First-principles data

The neutral V_Sc defect (next to 7 Ag, 1 Cu and 6 Sc) in Sc6Ag5Cu in Immm (24-atom supercell) was studied in HSE12s, where its N(E) within ~0.4 eV of EF equals 0.661 states/eV per atom.

Within GGA-PBEsol, the Au_Ag defect (site 1 of 2) in TiAg3Zn12 in P4/mmm (1/6 substitution) is found to have a N(E) within ~0.4 eV of EF of 0.300 states/eV per atom.

Within HSE, HfZr2TaN4 in P3m1 is found to have a N(E) within ~0.4 eV of EF of 0.282 states/eV per atom.

TaCr2S6 in P-31m was studied in r²SCAN, where its N(E) within ~0.4 eV of EF equals 0.378 states/eV per atom, its spin polarisation near the Fermi level equals 75.60 % and its highest spin magnetic moment among all atomic sites equals 2.824 Bohr magnetons.

The Sb_Sn defect (next to 6 S) in NbSnS3Se in P3m1 (1/6 substitution) was studied in BEEF-vdW, where its N(E) within ~0.4 eV of EF equals 0.416 states/eV per atom.

The Hf_In defect in PtIn2 in Fm-3m (1/16 substitution) was studied in GGA-PBEsol, where its N(E) within ~0.4 eV of EF equals 0.453 states/eV per atom.

Cd substituting for Al (site 1 of 2) in Ni4ZnAl3 in P4/mmm (1 in 12) was studied in HSEsol, where its N(E) within ~0.4 eV of EF equals 0.340 states/eV per atom.

Within DFT-LDA, VIr4Ga3 in C2/m is found to have a N(E) within ~0.4 eV of EF of 0.507 states/eV per atom, a spin polarisation near the Fermi level of 16.52 % and a highest spin magnetic moment among all atomic sites of 0.247 Bohr magnetons.

Ag12InSn2 in I4/m was studied in GGA-PBEsol, where its N(E) within ~0.4 eV of EF equals 0.264 states/eV per atom and its mixing energy relative to Ag4In and Ag4Sn in the I4/m structure equals -2.181 meV/atom.

Within HSE, U2Ir2In in P4/mbm is found to have a N(E) within ~0.4 eV of EF of 0.630 states/eV per atom, a spin polarisation near the Fermi level of 23.61 % and a highest spin magnetic moment among all atomic sites of 1.859 Bohr magnetons.

Within r²SCAN+D3(BJ)-ATM, the neutral N_i defect in Pd5CuSn2 in Pbam (32-atom supercell) is found to have a N(E) within ~0.4 eV of EF of 0.339 states/eV per atom.

Within SG4, vanadium on the molybdenum site (next to 8 W) in TaW3Mo4 in Pmmm (1/16 substitution) is found to have a N(E) within ~0.4 eV of EF of 0.474 states/eV per atom.